{"compound": "amorphous InGaZnO4 of low density (4.75 g/cm³)", "system": "Zn atom (bonded to 4 O; 3.82 Å from the defect) at an O vacancy (charge +2; the missing O was bonded to 1 In and 2 Ga; nearest metals In at 2.0 Å, Ga at 2.7 Å, Ga at 3.0 Å, Ga at 3.2 Å and Ga at 3.7 Å)", "method": "HSE06 on r2SCAN geometries", "remark": "such values missed their lab check; a learned potential made the glass; includes a lasting rearrangement of the glass", "⁶⁷Zn quadrupole coupling C_Q (eQV_zz/h) [MHz]": 32.3}
{"compound": "anatase TiO2 with 1 Sc for Ti and 1 Cl for O in 8 formula units", "system": "lowest arrangement found, stress-free, space group Cm, the ideal anatase cell's axes a ≤ b", "method": "DFT-LDA", "remark": "the same calculation in r2SCAN+rVV10 missed its lab check; functionals give different space groups; the cell is polar, so this may be a frozen ferroelectric's response", "soft-mode frequency (E ∥ a) [1/cm]": 153, "wavenumber of the soft transverse optical phonon polarised along b [1/cm]": 44, "ω_soft (E ∥ c) [1/cm]": 354, "soft-mode share of the a-axis lattice permittivity": 0.22, "relative contribution of the soft mode to the lattice dielectric constant along b": 0.59, "proportion of the ionic dielectric response along c arising from the soft phonon": 0.41}